First-principles data

bromine-doped SnO2 (space group P42/mnm) with 3.12% of the oxygen substituted (1.7×10²¹ dopant atoms/cm³), periodic array of neutral dopants, at the undoped r2SCAN lattice, site symmetry m, no spin-orbit coupling; LAK on r2SCAN geometries (remark: not checked against measurements; another form is close in energy, and other methods may prefer it); Fermi level above the conduction band edge (undoped host with as many electrons in rigid bands): 1.537 eV; density of states at the Fermi level (undoped host with as many electrons in rigid bands): 2.3e+21 per eV per cm³
Si3Ge (P-4m2) with Sb on 6.25% of the Ge sites (7.5×10²⁰ cm⁻³), ordered alloy, periodic array of neutral dopants, at the undoped r2SCAN lattice, no spin-orbit coupling; HSE06 on r2SCAN geometries (remark: not checked against measurements); Fermi level above the conduction band edge (undoped host with as many electrons in rigid bands): 0.404 eV; density of states at the Fermi level (undoped host with as many electrons in rigid bands): 4.1e+21 per eV per cm³